* BaMg2In6O12 (P-6): HSE magnetic moment 0.00 μB/atom
* RhMn2Te6 (C2/m): r2SCAN+rVV10 largest atomic moment 3.58 μB, magnetisation 0.30 T, size of the spin polarisation at Fermi level 34 %, lead of parallel spins over the best other order 7 meV per magnetic atom
* Y2Pt (Pnma): r²SCAN formation energy -1.00 eV/atom
* zinc-blende GaSb (F-43m), wavelength: 589: HSE06 with independent particles absorption coefficient at 589 nm on HSE06's bands 11.76 per μm, electronic permittivity by independent particles on HSE06's bands 11.94 [experiment: electronic permittivity = 14.44 (cubic, 298 K)]